{"formula": "MgZn4Te5", "sg": "I-4", "case": "temperature: 300", "xc": "r2SCAN+rVV10", "lattice thermal conductivity in its best direction at 300 K by the Boltzmann equation in r2SCAN [W/(m K)]": 14.82, "mean lattice thermal conductivity with one isotope of each element at 300 K by the Boltzmann equation in r2SCAN [W/(m K)]": 14.98, "share of the heat-carrying phonons' scattering that is by four-phonon collisions at 300 K by the Boltzmann equation in r2SCAN [%]": 20.6, "free path beyond which half of the heat is carried at 300 K by the Boltzmann equation in r2SCAN [nm]": 491.8, "lattice thermal conductivity along a at 300 K by the Boltzmann equation in r2SCAN [W/(m K)]": 14.82, "lattice thermal conductivity along b at 300 K by the Boltzmann equation in r2SCAN [W/(m K)]": 14.82}
{"formula": "zircon-type ScPO4", "sg": "I41/amd", "xc": "r2SCAN", "lattice thermal conductivity in its best direction at 300 K by the Boltzmann equation in r2SCAN [W/(m K)]": 22.28, "rise in the lattice thermal conductivity in r2SCAN at 300 K with one isotope of each element [%]": 0.18}
{"formula": "chalcopyrite MgGeSb2", "xc": "r2SCAN+rVV10", "lattice thermal conductivity in its best direction at 300 K by the Boltzmann equation in r2SCAN [W/(m K)]": 8.11}
{"formula": "YAlSe3", "sg": "P21/c", "case": "temperature: 300, grain: 20", "xc": "r2SCAN", "lattice thermal conductivity in its best direction at 300 K by the Boltzmann equation in r2SCAN [W/(m K)]": 0.94, "mean lattice thermal conductivity with one isotope of each element at 300 K by the Boltzmann equation in r2SCAN [W/(m K)]": 0.90, "share of the heat-carrying phonons' scattering that is by four-phonon collisions at 300 K by the Boltzmann equation in r2SCAN [%]": 16.0, "free path beyond which half of the heat is carried at 300 K by the Boltzmann equation in r2SCAN [nm]": 12.2, "lattice thermal conductivity along a at 300 K by the Boltzmann equation in r2SCAN [W/(m K)]": 0.88, "lattice thermal conductivity along b at 300 K by the Boltzmann equation in r2SCAN [W/(m K)]": 0.94}
{"formula": "Cd3TeS2", "sg": "Fdd2, No. 43", "xc": "r2SCAN+rVV10", "lattice thermal conductivity in its best direction at 300 K by the Boltzmann equation in r2SCAN [W/(m K)]": 2.68}
{"formula": "Cu2Al2TeS3", "sg": "C2", "xc": "r2SCAN", "lattice thermal conductivity in its best direction at 300 K by the Boltzmann equation in r2SCAN [W/(m K)]": 6.32}
{"formula": "PtY2Se", "sg": "P63/mmc, No. 194", "case": "temperature: 300", "xc": "r2SCAN", "remark": "without scattering by electrons; metallic, and in good metals electrons carry most of the heat; the lattice part leaves out scattering by electrons, so may be too high", "lattice thermal conductivity in its best direction at 300 K by the Boltzmann equation in r2SCAN [W/(m K)]": 4.23, "mean lattice thermal conductivity with one isotope of each element at 300 K by the Boltzmann equation in r2SCAN [W/(m K)]": 3.97, "lattice thermal conductivity along a at 300 K by the Boltzmann equation in r2SCAN [W/(m K)]": 3.80, "lattice thermal conductivity along b at 300 K by the Boltzmann equation in r2SCAN [W/(m K)]": 3.80, "lattice thermal conductivity along c at 300 K by the Boltzmann equation in r2SCAN [W/(m K)]": 4.23}
{"formula": "GaAg2BS4", "sg": "I-4, No. 82", "xc": "r2SCAN+rVV10", "lattice thermal conductivity in its best direction at 300 K by the Boltzmann equation in r2SCAN [W/(m K)]": 1.01}
{"formula": "stannite Cu2ZnGeS4", "sg": "I-42m", "xc": "r2SCAN", "lattice thermal conductivity in its best direction at 300 K by the Boltzmann equation in r2SCAN [W/(m K)]": 9.66}
{"formula": "ordered Mg0.5Zn0.5O", "sg": "Pna21, No. 33", "case": "temperature: 300", "xc": "r2SCAN", "lattice thermal conductivity in its best direction at 300 K by the Boltzmann equation in r2SCAN [W/(m K)]": 26.91, "mean lattice thermal conductivity with one isotope of each element at 300 K by the Boltzmann equation in r2SCAN [W/(m K)]": 26.32, "share of the heat-carrying phonons' scattering that is by four-phonon collisions at 300 K by the Boltzmann equation in r2SCAN [%]": 5.5, "free path beyond which half of the heat is carried at 300 K by the Boltzmann equation in r2SCAN [nm]": 160.7, "lattice thermal conductivity along a at 300 K by the Boltzmann equation in r2SCAN [W/(m K)]": 23.62, "lattice thermal conductivity along b at 300 K by the Boltzmann equation in r2SCAN [W/(m K)]": 24.27}
{"formula": "In2ZnCu2S5", "sg": "C2221, No. 20", "case": "temperature: 300", "xc": "r2SCAN", "lattice thermal conductivity in its best direction at 300 K by the Boltzmann equation in r2SCAN [W/(m K)]": 7.85, "mean lattice thermal conductivity with one isotope of each element at 300 K by the Boltzmann equation in r2SCAN [W/(m K)]": 7.51, "share of the heat-carrying phonons' scattering that is by four-phonon collisions at 300 K by the Boltzmann equation in r2SCAN [%]": 17.7, "free path beyond which half of the heat is carried at 300 K by the Boltzmann equation in r2SCAN [nm]": 184.3, "lattice thermal conductivity along a at 300 K by the Boltzmann equation in r2SCAN [W/(m K)]": 6.97, "lattice thermal conductivity along b at 300 K by the Boltzmann equation in r2SCAN [W/(m K)]": 7.85}
{"formula": "chalcopyrite SnMgP2", "xc": "r2SCAN", "lattice thermal conductivity in its best direction at 300 K by the Boltzmann equation in r2SCAN [W/(m K)]": 21.48, "rise in the lattice thermal conductivity in r2SCAN at 300 K with one isotope of each element [%]": 6.0}
{"formula": "indium antimonate (InSbO4)", "sg": "P21/c, No. 14", "xc": "r2SCAN", "lattice thermal conductivity in its best direction at 300 K by the Boltzmann equation in r2SCAN [W/(m K)]": 26.03}
{"formula": "VZn2N3", "sg": "Cmc21, No. 36", "xc": "r2SCAN", "lattice thermal conductivity in its best direction at 300 K by the Boltzmann equation in r2SCAN [W/(m K)]": 28.62, "rise in the lattice thermal conductivity in r2SCAN at 300 K with one isotope of each element [%]": 3.6}
{"formula": "ordered In0.75Al0.25As", "sg": "P-43m, No. 215", "xc": "r2SCAN", "lattice thermal conductivity in its best direction at 300 K by the Boltzmann equation in r2SCAN [W/(m K)]": 17.45}
{"formula": "Al2K2Sb2O7", "sg": "P-3m1, No. 164", "xc": "r2SCAN", "lattice thermal conductivity in its best direction at 300 K by the Boltzmann equation in r2SCAN [W/(m K)]": 2.50}
{"formula": "BeSnSb2", "sg": "I-42d", "xc": "r2SCAN+rVV10", "lattice thermal conductivity in its best direction at 300 K by the Boltzmann equation in r2SCAN [W/(m K)]": 20.97}
{"formula": "Cu2CdSn3S8", "sg": "R-3m", "xc": "r2SCAN", "lattice thermal conductivity in its best direction at 300 K by the Boltzmann equation in r2SCAN [W/(m K)]": 5.04}
{"formula": "tetradymite-type Sb2Te2Se", "sg": "R-3m, No. 166", "xc": "r2SCAN+rVV10", "lattice thermal conductivity in its best direction at 300 K by the Boltzmann equation in r2SCAN [W/(m K)]": 2.54}
{"formula": "Lu6Ca2SrO12", "sg": "P-6, No. 174", "xc": "r2SCAN", "lattice thermal conductivity in its best direction at 300 K by the Boltzmann equation in r2SCAN [W/(m K)]": 3.87}
{"formula": "chalcopyrite zinc tin diarsenide", "sg": "I-42d, No. 122", "xc": "r2SCAN+rVV10", "lattice thermal conductivity in its best direction at 300 K by the Boltzmann equation in r2SCAN [W/(m K)]": 18.68}
{"formula": "orthorhombic beryllium silicon nitride", "xc": "r2SCAN", "lattice thermal conductivity in its best direction at 300 K by the Boltzmann equation in r2SCAN [W/(m K)]": 146.64}
{"formula": "Al2Se2S", "sg": "Imm2, No. 44", "xc": "r2SCAN", "lattice thermal conductivity in its best direction at 300 K by the Boltzmann equation in r2SCAN [W/(m K)]": 20.16}
{"formula": "Hf2(CN2)N2", "sg": "P-3m1", "xc": "r2SCAN", "lattice thermal conductivity in its best direction at 300 K by the Boltzmann equation in r2SCAN [W/(m K)]": 3.84}
{"formula": "ordered MgTe0.5S0.5", "sg": "I-42d, No. 122", "xc": "r2SCAN+rVV10", "lattice thermal conductivity in its best direction at 300 K by the Boltzmann equation in r2SCAN [W/(m K)]": 8.57, "rise in the lattice thermal conductivity in r2SCAN with dispersion forces at 300 K with one isotope of each element [%]": 3.9}
{"formula": "In2ZnAg2S5", "sg": "Cm, No. 8", "xc": "r2SCAN", "lattice thermal conductivity in its best direction at 300 K by the Boltzmann equation in r2SCAN [W/(m K)]": 1.94}
{"formula": "scheelite-type yttrium orthoarsenate", "xc": "r2SCAN", "lattice thermal conductivity in its best direction at 300 K by the Boltzmann equation in r2SCAN [W/(m K)]": 12.96}
{"formula": "ordered Mg0.75Zn0.25S", "sg": "P-43m, No. 215", "xc": "r2SCAN", "lattice thermal conductivity in its best direction at 300 K by the Boltzmann equation in r2SCAN [W/(m K)]": 17.73, "mean lattice thermal conductivity with one isotope of each element at 300 K by the Boltzmann equation in r2SCAN [W/(m K)]": 18.66, "share of the heat-carrying phonons' scattering that is by four-phonon collisions at 300 K by the Boltzmann equation in r2SCAN [%]": 9.0, "free path beyond which half of the heat is carried at 300 K by the Boltzmann equation in r2SCAN [nm]": 70.0, "lattice thermal conductivity along a at 300 K by the Boltzmann equation in r2SCAN [W/(m K)]": 17.73, "lattice thermal conductivity along b at 300 K by the Boltzmann equation in r2SCAN [W/(m K)]": 17.73}
{"formula": "BiAl2As", "sg": "I-42d, No. 122", "xc": "r2SCAN+rVV10", "lattice thermal conductivity in its best direction at 300 K by the Boltzmann equation in r2SCAN [W/(m K)]": 20.35}
{"formula": "Ba4SbAsO", "sg": "I4mm, No. 107", "xc": "r2SCAN+rVV10", "lattice thermal conductivity in its best direction at 300 K by the Boltzmann equation in r2SCAN [W/(m K)]": 0.92}
{"formula": "AlGaO3", "sg": "Pna21, No. 33", "xc": "r2SCAN", "lattice thermal conductivity in its best direction at 300 K by the Boltzmann equation in r2SCAN [W/(m K)]": 4.85}
{"formula": "In3ZnAsSe4", "sg": "P1, No. 1", "xc": "r2SCAN", "lattice thermal conductivity in its best direction at 300 K by the Boltzmann equation in r2SCAN [W/(m K)]": 5.82}